{"formula": "SrPbTi2O6", "sg": "I4mm", "case": "-2.25% uniaxial strain along [001]", "xc": "MACE-MPA-0 (machine-learned potential)", "strain energy [meV atom⁻¹]": 1.408, "σ_uniaxial (tensile > 0) [GPa]": -1.776}
{"formula": "Ga3AsSb2", "sg": "I-4m2", "case": "+3% biaxial strain in the (001) plane", "xc": "PBEsol", "remark": "doubtful", "strain energy [meV atom⁻¹]": 11.91}
{"formula": "InAl2As3", "sg": "P3m1", "case": "+1.6% uniaxial strain along [0001]", "xc": "SevenNet-l3i5 (machine-learned potential)", "strain energy [meV atom⁻¹]": 1.793, "σ_uniaxial (tensile > 0) [GPa]": 1.397}
{"formula": "rhombohedral SnTiBiLiO₆", "sg": "R3", "case": "under uniaxial strain of +2.25% in the [11-20] direction, other dimensions fixed", "xc": "r2SCAN", "strain energy [meV atom⁻¹]": 3.633, "σ_uniaxial (tensile > 0) [GPa]": 4.006}
{"formula": "monoclinic V₂Zr₄HfN₇", "sg": "Cm", "case": "+2% biaxial strain in (001), no Poisson relaxation", "xc": "PET-MAD-S 1.6 (machine-learned potential)", "strain energy [meV atom⁻¹]": 14.48, "mean in-plane stress σ_∥ (positive = tensile) [GPa]": 9.767}
{"formula": "zinc-blende AlAs", "sg": "F-43m", "case": "+2% biaxial strain in the (111) plane", "xc": "PET-MAD-S 1.6 (machine-learned potential)", "strain energy [meV atom⁻¹]": 8.795, "mean in-plane stress σ_∥ (positive = tensile) [GPa]": 2.959}
{"formula": "Sc2GaAlO6", "sg": "Cm", "case": "+3.6% biaxial strain in the (100) plane, other dimensions held", "xc": "PBEsol", "strain energy [meV atom⁻¹]": 26.06, "mean in-plane stress σ_∥ (positive = tensile) [GPa]": 10.19}
{"formula": "tetragonal Re₂Na₂AsP", "sg": "P4mm", "case": "(001) biaxial strain, ε = -1.5%", "xc": "PET-OMat-S (machine-learned potential)", "strain energy [meV atom⁻¹]": 3.606, "mean in-plane stress σ_∥ (positive = tensile) [GPa]": -2.076}
{"formula": "trigonal Li₅NaP₂", "sg": "P3m1", "case": "(0001) biaxial strain, ε = +1%", "xc": "PBEsol", "strain energy [meV atom⁻¹]": 0.775, "mean in-plane stress σ_∥ (positive = tensile) [GPa]": 0.960}
{"formula": "SnSi3", "sg": "P3m1", "case": "-0.8% uniaxial strain along [11-20]", "xc": "LDA", "strain energy [meV atom⁻¹]": 0.495, "σ_uniaxial (tensile > 0) [GPa]": -0.947}
{"formula": "Sc3AlGaN5", "sg": "Imm2", "case": "+2.25% biaxial strain in the (010) plane, other dimensions held", "xc": "r2SCAN", "strain energy [meV atom⁻¹]": 16.96, "mean in-plane stress σ_∥ (positive = tensile) [GPa]": 10.89}
{"formula": "orthorhombic GeSi₃O₈", "sg": "Cmmm", "case": "[010], [001] shear strain component = +1.12%", "xc": "rigid-ion Morse (force field)", "strain energy [meV atom⁻¹]": 0.360, "τ_shear [GPa]": 1.210}
{"formula": "monoclinic GeSiCSn", "sg": "Cm", "case": "(001) biaxial strain, ε = +3%", "xc": "PET-MAD-S 1.6 (machine-learned potential)", "strain energy [meV atom⁻¹]": 17.51, "mean in-plane stress σ_∥ (positive = tensile) [GPa]": 4.901}
{"formula": "orthorhombic NiFe₃B₄", "sg": "Imm2", "case": "(010) biaxial strain, ε = -1.2%", "xc": "SevenNet-l3i5 (machine-learned potential)", "strain energy [meV atom⁻¹]": 2.008, "mean in-plane stress σ_∥ (positive = tensile) [GPa]": -3.510}
{"formula": "InSb", "case": "under uniaxial strain of -2% in the [110] direction", "xc": "MACE-MPA-0 (machine-learned potential)", "strain energy [meV atom⁻¹]": 2.197, "σ_uniaxial (tensile > 0) [GPa]": -0.993}
{"formula": "cubic Na₃As", "sg": "Fm-3m", "case": "under uniaxial strain of -1.5% in the [110] direction", "xc": "PBE+D3", "strain energy [meV atom⁻¹]": 0.359, "σ_uniaxial (tensile > 0) [GPa]": -0.344}